{"compound": "bare Mo(110) versus amorphous Si₃N₄ with 4.3 NH₂ and 4.3 NH per nm²", "system": "initial uptake of Mo(CO)6 after the inhibitor pivalic acid (100 Pa; a layer with a one-molecule gap in each cell wherever it stays), under 10 Pa of precursor", "method": "transition-state theory on optB88-vdW//r2SCAN+rVV10 (no better than guessing on published processes)", "remark": "r2SCAN+rVV10 missed its lab check on sticking probabilities; first steps on ideal surfaces, not a film's selectivity; one patch of a glass that a learned potential made; the slab has a lower form; this approach missed its lab check on selectivity; uptake on Mo(110) is rough", "log10 of the ratio of the uptake rate on Mo(110) to that on Si₃N₄ at 150 °C": 12.0, "log10 of the ratio of the uptake rate on Mo(110) to that on Si₃N₄ at 250 °C": 10.5, "log10 of the ratio of the uptake rate on Mo(110) to that on Si₃N₄ at 350 °C": 9.4}